Computed values

| crystal | space group | case | functional | result |
|---|---|---|---|---|
| orthorhombic RuYO₃ | Pnma, no. 62 | - | DFT (r2SCAN) | density 6.91 g/cm³; energy above competing phases 76 meV/atom; cohesive energy 6.23 eV/atom |
| tetragonal InSc₂Cl₂F₅ | P4/mmm, no. 123 | - | r²SCAN+rVV10 | formation energy -3.38 eV/atom |
| rhombohedral WLaN₃ | R3̄c, no. 167 | nonmagnetic calculation | DFT (PBE) | volume 12.8 Å³/atom |
| rhombohedral Fe₂CoNiSr₄O₁₂ | R3m, no. 160 | - | DFT (r2SCAN) | volume 11.1 Å³/atom |